Q: What does PBEsol give for ordered Mg0.5Cd0.25Zn0.25Te0.5Se0.5 [Pmm2]?
A: The calculated energy gap is 1.18 eV.

Q: What does LDA give for TiMo2 [Cmme]?
A: The cell volume per atom is 15.3 Å³/atom.